| Crystal | Symmetry | Method | Resistivity times mean free path along worst axis [×10⁻¹⁶ Ω m²] |
|---|---|---|---|
| GeNb3O6 | P63/mcm | r2SCAN | 825 |
| Ba2V2O5 | P4/mmm | r²SCAN+U | 214 |
| tetragonal Y2NiRh3As4 | No. 115 | r2SCAN | 32.6 |
| orthorhombic Ba2Ga5Ge | No. 63 | r2SCAN | 48.0 |